NiCoScF₇ (space group C222₁)
functional: r2SCAN+U
mass per unit volume: 4.04 g/cc
decomposition energy (negative if stable): 36 meV per atom

Fe3Co3Pt2 (space group R-3m)
functional: r2SCAN
mass per unit volume: 12.12 g/cc
decomposition energy (negative if stable): 92 meV per atom
cohesive energy E_c: 5.11 eV atom⁻¹
density of states at the Fermi energy: 0.62 per eV per atom

InTi₂RuO₅ (space group P2₁/m)
functional: r2SCAN+U
mass per unit volume: 5.44 g/cc
decomposition energy (negative if stable): 107 meV per atom
density of states at the Fermi energy: 0.14 per eV per atom

TiTa₂O₇ (space group Cm)
functional: r2SCAN+rVV10
mass per unit volume: 6.54 g/cc
decomposition energy (negative if stable): 30 meV per atom
cohesive energy E_c: 7.33 eV atom⁻¹

Sr5PtC2S2 (space group Pmmm)
functional: r2SCAN
mass per unit volume: 4.29 g/cc
decomposition energy (negative if stable): 265 meV per atom
cohesive energy E_c: 4.56 eV atom⁻¹
density of states at the Fermi energy: 0.52 per eV per atom

Fe₁₄CoGaGe₄ (space group I4̄)
functional: r2SCAN
mass per unit volume: 8.27 g/cc
decomposition energy (negative if stable): 51 meV per atom
cohesive energy E_c: 4.47 eV atom⁻¹
density of states at the Fermi energy: 0.65 per eV per atom

VO2 (space group P21/c)
functional: r2SCAN+U
mass per unit volume: 4.16 g/cc
decomposition energy (negative if stable): 11 meV per atom
lab value: density 4.65 g/cm³ (monoclinic, X-ray density)

Mn₂Ni₃Si₃ (space group Cmcm), spin-unpolarized
functional: r2SCAN
mass per unit volume: 7.07 g/cc
cohesive energy E_c: 4.57 eV atom⁻¹
density of states at the Fermi energy: 0.682 per eV per atom

TiCrSn₄ (space group P6₂22)
functional: r2SCAN
mass per unit volume: 7.30 g/cc
cohesive energy E_c: 3.58 eV atom⁻¹
density of states at the Fermi energy: 0.60 per eV per atom

NaMoAsS (space group R3m)
functional: r2SCAN+rVV10
mass per unit volume: 5.22 g/cc
decomposition energy (negative if stable): 42 meV per atom
cohesive energy E_c: 4.09 eV atom⁻¹

ScHfSi (space group Pmc21)
functional: r2SCAN
mass per unit volume: 7.16 g/cc
decomposition energy (negative if stable): 121 meV per atom
cohesive energy E_c: 5.65 eV atom⁻¹
density of states at the Fermi energy: 0.74 per eV per atom

ZnGeC (space group P-1)
functional: r2SCAN
mass per unit volume: 5.08 g/cc
decomposition energy (negative if stable): 72 meV per atom
cohesive energy E_c: 4.25 eV atom⁻¹
density of states at the Fermi energy: 0.09 per eV per atom

CdGaSbSe (space group Pmn2₁)
functional: r2SCAN+rVV10
mass per unit volume: 5.60 g/cc
cohesive energy E_c: 2.92 eV atom⁻¹

CoRhBi₃ (space group Cmmm)
functional: r2SCAN+rVV10
mass per unit volume: 11.03 g/cc
decomposition energy (negative if stable): 182 meV per atom
cohesive energy E_c: 3.65 eV atom⁻¹
density of states at the Fermi energy: 0.47 per eV per atom

Sr₄GaTi₂RuO₁₂ (space group C2/m)
functional: r2SCAN+U
mass per unit volume: 5.63 g/cc

TiMo₃Sn₂ (space group P4₂/mmc)
functional: r2SCAN
mass per unit volume: 9.19 g/cc
decomposition energy (negative if stable): 186 meV per atom
cohesive energy E_c: 4.62 eV atom⁻¹
density of states at the Fermi energy: 0.56 per eV per atom

MgZn2Be2Te5 (space group P1)
functional: r2SCAN+rVV10
mass per unit volume: 5.06 g/cc
decomposition energy (negative if stable): 25 meV per atom
cohesive energy E_c: 3.13 eV atom⁻¹

Ti₆VFe₅N₂ (space group R3̄m)
functional: r2SCAN
mass per unit volume: 6.13 g/cc
decomposition energy (negative if stable): 28 meV per atom
cohesive energy E_c: 5.40 eV atom⁻¹
density of states at the Fermi energy: 0.51 per eV per atom

GaCrGeS5 (space group P-1)
functional: r2SCAN+rVV10
mass per unit volume: 3.72 g/cc
decomposition energy (negative if stable): 54 meV per atom
cohesive energy E_c: 3.97 eV atom⁻¹

Co₂RhPd₂ (space group I4/mmm)
functional: r2SCAN
mass per unit volume: 10.77 g/cc
decomposition energy (negative if stable): 14 meV per atom
cohesive energy E_c: 4.62 eV atom⁻¹
density of states at the Fermi energy: 0.79 per eV per atom

Ca₃IrO₆ (space group P2₁/c)
functional: r2SCAN
mass per unit volume: 5.31 g/cc
decomposition energy (negative if stable): -46 meV per atom
cohesive energy E_c: 5.40 eV atom⁻¹

RaOs₂O₆ (space group P1̄)
functional: r2SCAN
mass per unit volume: 10.00 g/cc
cohesive energy E_c: 5.52 eV atom⁻¹

Ga₃VO₆ (space group R3̄)
functional: r2SCAN+U
mass per unit volume: 6.04 g/cc
decomposition energy (negative if stable): 26 meV per atom

KCrSb (space group P4/nmm)
functional: r2SCAN+rVV10
mass per unit volume: 3.99 g/cc
decomposition energy (negative if stable): 68 meV per atom
cohesive energy E_c: 2.80 eV atom⁻¹
density of states at the Fermi energy: 0.44 per eV per atom